Calculated properties

* Ge3Si2C (Imm2), +1.5% uniaxial strain along [001]: DFT-LDA longest distance from C to its first shell of neighbours 1.878 Å, mean transverse strain -0.434 %
* Hf4CN3 (Cmmm), (001) in-plane biaxial strain of -1%: GGA-PBE longest distance from C to its first shell of neighbours 2.268 Å, strain normal to the (001) plane 0.635 %
* CrTiCN (Pmmm), (001) in-plane biaxial strain of +2.4%: GGA-PBE longest distance from C to its first shell of neighbours 2.175 Å, strain normal to the (001) plane -0.879 %
* Hf3CN2 (P21/m), -1% biaxial strain in the (001) plane: r2SCAN meta-GGA longest distance from C to its first shell of neighbours 2.269 Å, strain normal to the (001) plane 0.663 %
* GeSiCSn (Pmm2), at 3 GPa: GGA-PBEsol longest distance from C to its first shell of neighbours 1.888 Å, change in volume -2.906 %
* Ta4VCN4 (Cm), ε_[001] = -1.5%, uniaxial: r2SCAN meta-GGA longest distance from C to its first shell of neighbours 2.244 Å, mean transverse strain 0.375 %
* Ti4CN3 (Cmmm), (010) in-plane biaxial strain of -0.8%: GGA-PBEsol longest distance from C to its first shell of neighbours 2.100 Å, strain normal to the (010) plane 0.318 %
* ζ-Fe2N-type W2C, (001) in-plane biaxial strain of -0.8%: GGA-PBE longest distance from C to its first shell of neighbours 2.123 Å, strain normal to the (001) plane 0.677 %